Task: estimate the r2SCAN+rVV10 result for a C atom (in C12H34N4Zr; bonded to 3 H and N; C-N 1.46 Å; one of 3 alike) of reacted Zr(NEtMe)4 (turned into C12H34N4Zr (with H2 from the slab, on O)) on α-cristobalite SiO2(101) surface with 4.9 single silanol groups per nm² (0.61 nm⁻² coverage) (remark: other products may be lower).
Answer: bonded C–H distance 1.10 angstrom and height h above the top non-H atom of the adsorbate-free slab 1.8 angstrom